bare RuAl(110), C atom (bonded to 2 H, O and C; one of 4 alike) of intact adsorbed Si(OEt)4, coverage 1.00 per nm² / RPBE ΔSCF on r²SCAN+rVV10 geometries (remark: not checked against measurements; at best metastable, as a reacted form is lower) / core-level C 1s binding-energy shift (relative to C bonded to 2 H, O and C in gaseous Si(OEt)4, after adding the adsorbate-free surface's work function) -1.22 eV
low-cristobalite SiO$_2$ (101) facet terminated by single silanols at 4.9/nm², C atom (in C10H18HfNO; bonded to H, 2 C and Hf; one of 5 alike) of the adsorbed product of the step O-Hf(C5H5)(NMe2)2* + iPrOH → O-Hf(C5H5)(NMe2)(OiPr)* + HNMe2 (earlier: HfCp(NMe2)3 binds at O-H and loses NMe2 as HNMe2), surface coverage 0.61 nm⁻² / HSE06 ΔSCF on r²SCAN+rVV10 geometries (remark: not checked against measurements; the product may have lower forms) / C 1s BE shift from gas-phase CpHf(NMe2)3 (reference atom: C bonded to H, 2 C and Hf) 0.32 eV
amorphous Al2O3 with 7.2 OH per nm², C atom (in C10H31N5Ta; bonded to 3 H and N; one of 10 alike) of reacted Ta(NMe2)5 (turned into C10H31N5Ta (with H from the slab, on O)), coverage 0.45 per nm² / HSE06 ΔSCF on r²SCAN+rVV10 geometries (remark: not checked against measurements; one small patch, and a learned potential made the glass; the surface is metastable, as it has a lower form; other products may be lower) / core-level C 1s binding-energy shift (relative to C bonded to 3 H and N in gaseous Ta(NMe2)5) 0.05 eV
bare bixbyite Y2O3(111), C atom (in C2H3O2; bonded to 3 H and C) of reacted acetic acid (split into C2H3O2 (on Y) and H (on O)), coverage 0.52 per nm² / PBEsol ΔSCF on r²SCAN+rVV10 geometries (remark: not checked against measurements; other products may be lower) / BE(C 1s) − BE(C 1s, C bonded to 3 H and C in AcOH gas) -1.09 eV
clean (100) surface of silicon with p(2×2) ordering of buckled dimers, C atom (bonded to 3 H and N; one of 2 alike) of intact adsorbed SiH3(NMe2), surface coverage 0.85 nm⁻² / HSE06 ΔSCF on r²SCAN+rVV10 geometries (remark: not checked against measurements; at best metastable, as a reacted form is lower) / core-level C 1s binding-energy shift (relative to C bonded to 3 H and N in gaseous SiH3(NMe2)) -0.56 eV
bare W(110), C atom (in C6H17N3Si; bonded to 2 H and N, and to 3 W of the surface) of reacted SiH(NMe2)3 (split into C6H18N3Si (on W) and H (on W)), coverage 0.88 per nm² / PBEsol ΔSCF on r²SCAN+rVV10 geometries (remark: not checked against measurements; other products may be lower) / chemical shift ΔE$_b$ of the C 1s core level, vacuum-referenced by adding the adsorbate-free surface's work function, relative to C bound to 3 H and N in an isolated HSi(NMe2)3 molecule -0.67 eV
hydroxylated ($\bar{1}$11) surface of monoclinic ZrO$_2$ with 4.5 bridging OH groups per nm², C atom (in C4H13N2OZr; bonded to 3 H and N; one of 4 alike) of the adsorbed product of the step O-Zr(NMe2)3* + H2O → O-Zr(NMe2)2(OH)* + HNMe2 (earlier: Zr(NMe2)4 binds at O-H and loses NMe2 as HNMe2), surface coverage 0.75 nm⁻² / r²SCAN ΔSCF on r²SCAN+rVV10 geometries (remark: not checked against measurements; the product may have lower forms) / carbon 1s binding energy minus that of carbon bonded to 3 hydrogen atoms and one nitrogen atom in gaseous Zr(NMe2)4 -0.90 eV / carbon 1s binding-energy shift due to initial-state effects, relative to C bonded to 3 H and N in an isolated TDMAZr molecule 0.22 eV / final-state (screening) part of the C 1s shift (relative to C bonded to 3 H and N in gaseous Zr(NMe2)4) -1.12 eV
clean (110) surface of GaAs, C atom (bonded to 2 H, C and S) of intact adsorbed EtSH, surface coverage 0.74 nm⁻² / r²SCAN ΔSCF on r²SCAN+rVV10 geometries (remark: not checked against measurements; less sure, as electrons probably drifted into a level that the hole pulls down) / core-level C 1s binding-energy shift (relative to C bonded to 2 H, C and S in gaseous EtSH) -0.77 eV / final-state (screening) part of the C 1s shift (relative to C bonded to 2 H, C and S in gaseous EtSH) -1.90 eV
4H-SiC, nitrogen at an interstitial site neighboring hydrogen at an interstitial site, 4H polytype, charge 0, on the C site with 4 Si at 1.88 to 1.90 Å, atom: C with 1 H at 1.09 Å, 1 N at 1.41 Å and 2 Si at 1.81 Å, 1.1 Å from the defect / r²SCAN ΔSCF (remark: such values missed their lab check; it made C-H's shift too negative) / C 1s core-level shift relative to the same site in the perfect crystal 0.73 eV / C 1s binding energy minus its site-averaged value in the defect-free lattice 0.70 eV
p(2×2)-O/Ir(111) (0.25 ML, fcc hollow), C atom (bonded to 3 H and C; 3.7 Å above the adsorbate-free surface's top heavy atom) of intact adsorbed Ru(EtCp)2, surface coverage 0.98 nm⁻² / r²SCAN ΔSCF on r²SCAN+rVV10 geometries (remark: not checked against measurements; partly dissociated, with a bond stretched by over 18%; the hole is probably overscreened in this small cell) / core-level C 1s binding-energy shift (relative to C bonded to 3 H and C in gaseous Ru(EtCp)2, after adding the adsorbate-free surface's work function) 0.79 eV / final-state (screening) part of the C 1s shift (relative to C bonded to 3 H and C in gaseous Ru(EtCp)2, after adding the adsorbate-free surface's work function) -1.02 eV
clean m-HfO$_2$(001), C atom (bonded to 3 H and C; one of 2 alike) of intact adsorbed acetylacetone (enol), surface coverage 0.95 nm⁻² / PBEsol ΔSCF on r²SCAN+rVV10 geometries (remark: not checked against measurements; the surface is metastable, as it has a lower form; at best metastable, as a reacted form is lower; a bond of the surface opens) / C 1s binding energy shift relative to C bonded to 3 H and C in gas-phase Hacac (1.50 Å from its heavy neighbor) -0.78 eV
β-Si3N4(0001) with 6.0 NH2 and 6.0 NH per nm², C atom (bonded to 2 H, C and Al; one of 3 alike) of intact adsorbed AlEt3, coverage 0.67 per nm² / HSE06 ΔSCF on r²SCAN+rVV10 geometries (remark: not checked against measurements) / ΔE$_B$(C 1s) with C bonded to 2 H, C and Al in gas-phase AlEt3 as zero -2.40 eV
clean CoSi$_2$(111) with the surface stacking sequence Si/Co/Si, C atom (bonded to O and Co; C-O 1.14 Å, C-Co 1.80 Å; one of 2 alike) of intact adsorbed Co(CO)3(NO), surface coverage 0.91 nm⁻² / RPBE ΔSCF on r²SCAN+rVV10 geometries (remark: not checked against measurements; at best metastable, as a reacted form is lower) / XPS chemical shift of C 1s vs. C bonded to O and Co in the free Co(CO)$_3$(NO) molecule, corrected by adding the adsorbate-free surface's work function -2.37 eV
bare NiSi(010), in the setting Pnma, whose b is the shortest axis, C atom (bonded to 2 H, C and Ga; one of 2 alike) of intact adsorbed GaEt3, coverage 0.89 per nm² / r²SCAN ΔSCF on r²SCAN+rVV10 geometries (remark: not checked against measurements; the thin slab distorts; the surface is metastable, as it has a lower form; partly dissociated, with a bond stretched by over 18%; at best metastable, as a reacted form is lower) / core-level C 1s binding-energy shift (relative to C bonded to 2 H, C and Ga in gaseous GaEt3, after adding the adsorbate-free surface's work function) -1.38 eV / initial-state part of the C 1s shift (relative to C bonded to 2 H, C and Ga in gaseous GaEt3, after adding the adsorbate-free surface's work function) 0.63 eV / final-state (screening) part of the C 1s shift (relative to C bonded to 2 H, C and Ga in gaseous GaEt3, after adding the adsorbate-free surface's work function) -2.01 eV
bare TiSi$_2$ (001) substrate (C54 phase), C atom (bonded to 3 H and In, and to Ti of the surface) of intact adsorbed InMe3, surface coverage 0.64 nm⁻² / PBEsol ΔSCF on r²SCAN+rVV10 geometries (remark: not checked against measurements; the thin slab distorts; the surface is metastable, as it has a lower form; at best metastable, as a reacted form is lower) / C 1s CLS (ref.: C bonded to 3 H and In in InMe3 gas, WF of adsorbate-free surface added) -1.99 eV
Ru(0001), with a quarter layer of O in hcp hollows (2×2), C atom (in C7H9Ru; bonded to 3 H and C) of the adsorbed product of the step Ru(EtCp)2 → Ru(EtCp)* + EtCp*, coverage 0.99 per nm² / RPBE ΔSCF on r²SCAN+rVV10 geometries (remark: not checked against measurements; the product may have lower forms) / core-level C 1s binding-energy shift (relative to C bonded to 3 H and C in gaseous Ru(EtCp)2, after adding the adsorbate-free surface's work function) -0.26 eV
adsorbate-free Rh(111), C atom (bonded to H, C and S, and to Rh of the surface; one of 2 alike) of intact adsorbed thiophene, surface coverage 1.01 nm⁻² / r²SCAN ΔSCF on r²SCAN+rVV10 geometries (remark: not checked against measurements; at best metastable, as a reacted form is lower) / core-level C 1s binding-energy shift (relative to C bonded to H, C and S in gaseous thiophene, after adding the adsorbate-free surface's work function) -0.96 eV / initial-state part of the C 1s shift (relative to C bonded to H, C and S in gaseous thiophene, after adding the adsorbate-free surface's work function) 1.92 eV / final-state (screening) part of the C 1s shift (relative to C bonded to H, C and S in gaseous thiophene, after adding the adsorbate-free surface's work function) -2.88 eV
clean (100) surface of TiN, C atom (bonded to O and Co) of intact adsorbed CoCp(CO)2, surface coverage 0.86 nm⁻² / PBEsol ΔSCF on r²SCAN+rVV10 geometries (remark: not checked against measurements; partly dissociated, with a bond stretched by over 18%) / ΔE$_B$(C 1s) relative to C bound to O and Co in CoCp(CO)2 gas after adding Φ of the adsorbate-free surface -3.83 eV
a-InGaZnO$_4$ functionalized with OH at 6.9 groups/nm², C atom (bonded to 2 H, O and C; one of 4 alike) of intact adsorbed Si(OEt)4, surface coverage 0.86 nm⁻² / r²SCAN ΔSCF on r²SCAN+rVV10 geometries (remark: not checked against measurements; one small patch, and a learned potential made the glass; the surface is metastable, as it has a lower form; partly dissociated, with a bond stretched by over 18%; a bond of the surface opens) / core-level C 1s binding-energy shift (relative to C bonded to 2 H, O and C in gaseous Si(OEt)4) -1.03 eV / initial-state part of the C 1s shift (relative to C bonded to 2 H, O and C in gaseous Si(OEt)4) -0.12 eV / final-state (screening) part of the C 1s shift (relative to C bonded to 2 H, O and C in gaseous Si(OEt)4) -0.91 eV
adsorbate-free Pt(111), C atom (in C3H9Si; bonded to 3 H and Si; one of 3 alike) of the adsorbed product of the step SiMe3(NMe2) → SiMe3* + NMe2*, surface coverage 0.94 nm⁻² / PBEsol ΔSCF on r²SCAN+rVV10 geometries (remark: not checked against measurements; the program warned about the relaxation's electronic state; the product may have lower forms) / C 1s BE shift from C attached to 3 H and one Si in TMSDMA vapor, after addition of the adsorbate-free substrate's work function -0.80 eV
adsorbate-free Cu(111), C atom (bonded to 3 H and C) of intact adsorbed BuSH, surface coverage 1.14 nm⁻² / RPBE ΔSCF on r²SCAN+rVV10 geometries (remark: not checked against measurements; the hole is probably overscreened in this small cell) / core-level C 1s binding-energy shift (relative to C bonded to 3 H and C in gaseous BuSH, after adding the adsorbate-free surface's work function) -1.12 eV
O-covered Mo(110) (0.50 ML, threefold sites, 2×1), C atom (in C8H10O2Ru; bonded to 2 H, C and Ru; one of 2 alike) of reacted tricarbonyl(2,3-dimethylbutadiene)ruthenium (split into C8H10O2Ru (on Mo and O) and CO (on Mo)), surface coverage 0.89 nm⁻² / PBEsol ΔSCF on r²SCAN+rVV10 geometries (remark: not checked against measurements; other products may be lower) / core-level C 1s binding-energy shift (relative to C bonded to 2 H, C and Ru in gaseous Ru(dmbd)(CO)3, after adding the adsorbate-free surface's work function) -0.83 eV
hydroxylated (0001) surface of wurtzite ZnO with 5.6 bridging OH groups per nm², C atom (bonded to 3 H and C) of intact adsorbed acetic acid, surface coverage 0.92 nm⁻² / HSE06 ΔSCF on r²SCAN+rVV10 geometries (remark: not checked against measurements; the slab has an unscreened polarization field; at best metastable, as a reacted form is lower; a bond of the surface opens) / BE(C 1s) − BE(C 1s, C bonded to 3 H and C in AcOH gas) -3.58 eV
bare Ge(100), with buckled dimers (p(2×2)), C atom (bonded to 3 H and C) of intact adsorbed EtSH, coverage 0.78 per nm² / PBEsol ΔSCF on r²SCAN+rVV10 geometries (remark: not checked against measurements) / binding-energy shift of the C 1s photoelectron peak relative to C attached to 3 H and one C in gaseous ethanethiol -0.75 eV